PET-OMat-S (machine-learned potential) gives Ca<sub>4</sub>NiCo<sub>3</sub> (space group Pmm2, No. 25) a compression modulus of 42 GPa. PET-MAD-S 1.6 (machine-learned potential) gives In<sub>5</sub>P<sub>3</sub>Sb<sub>2</sub> (space group Imm2, No. 44) a compression modulus of 54 GPa. Stillinger-Weber (force field) gives Cd<sub>3</sub>HgZn<sub>4</sub>S<sub>8</sub> (space group R3m, No. 160) a compression modulus of 81 GPa. HSE06 gives SrTlO<sub>6</sub>I (space group P312, No. 149) a compression modulus of 85 GPa.